Cs2PtTe2 in C2/m, no. 12, (231)-oriented surface
functional: r2SCAN+rVV10
γ_surf: 0.41 J/m2

MgCdSiS4 in I-4, no. 82, (101)-oriented surface
functional: r2SCAN+rVV10
γ_surf: 0.47 J/m2

Zr5Al13Ge2 in C2/m, no. 12, (31-1)-oriented surface
functional: r2SCAN
γ_surf: 1.66 J/m2

Ca3Pb2SnTe6 in C2/m, (131) surface
functional: r2SCAN+rVV10
γ_surf: 0.38 J/m2

BeGeN2 in Pna21, no. 33, (110)-oriented surface
functional: r2SCAN
remark: may be polar
γ_surf: 2.24 J/m2

Heusler Co2MnSb in Fm-3m, (110) surface
functional: r2SCAN
γ_surf: 1.60 J/m2

LiNdS2 in R-3m, no. 166, (10-17)-oriented surface
functional: r2SCAN+rVV10
γ_surf: 0.58 J/m2

Zr2WRu5B2 in P4/mbm, (110) surface
functional: r2SCAN
γ_surf: 3.05 J/m2

V3Be2Si in Cmcm, no. 63, (043)-oriented surface
functional: r2SCAN
γ_surf: 3.07 J/m2

ZnMoN2 in R3m, no. 160, (01-18)-oriented surface
functional: r2SCAN
remark: may be polar
γ_surf: 2.08 J/m2

RaLa3Ga4 in Pmmn, no. 59, (001)-oriented surface
functional: r2SCAN+rVV10
γ_surf: 0.25 J/m2

Ta2Ge2C in P-3m1, no. 164, (0001)-oriented surface
functional: r2SCAN
γ_surf: 0.16 J/m2

VTc2As in Fm-3m, no. 225, (311)-oriented surface
functional: r2SCAN+rVV10
γ_surf: 2.51 J/m2

FeSb8(BF4)7F36 in Pm, no. 6, (20-1)-oriented surface
functional: r2SCAN+rVV10
remark: perhaps lowered by a distortion
γ_surf: 0.13 J/m2

actinium iodide in P63/m, no. 176, (11-20)-oriented surface
functional: r2SCAN+rVV10
γ_surf: 0.21 J/m2

Mg3Pt in P63/mmc, (10-11) surface
functional: r2SCAN
γ_surf: 1.00 J/m2

Tb2MgS4 in Fd-3m, no. 227, (100)-oriented surface
functional: r2SCAN
γ_surf: 0.62 J/m2

VFe5CoPd in P4/mmm, no. 123, (201)-oriented surface
functional: r2SCAN
γ_surf: 2.42 J/m2

Ti2Al5Ge in P-4m2, no. 115, (113)-oriented surface
functional: r2SCAN
γ_surf: 1.64 J/m2

ordered ZrGe0.75Si1.25 in I-4m2, no. 119, (105)-oriented surface
functional: r2SCAN
γ_surf: 1.38 J/m2

BeSnAsP in Cc, no. 9, (221)-oriented surface
functional: r2SCAN
γ_surf: 0.94 J/m2

K3Sr2Ca2Bi3F20 in Cmm2, no. 35, (010)-oriented surface
functional: r2SCAN
γ_surf: 0.24 J/m2

BiRuS in Pbca, no. 61, (011)-oriented surface
functional: r2SCAN
γ_surf: 1.10 J/m2

Ni7PdSi8 in P-1, no. 2, (-111)-oriented surface, spin-restricted
functional: r2SCAN
γ_surf: 1.65 J/m2